DFT results

B1 NbC by BLYP -> magnetic moment 0.0 μ_B/atom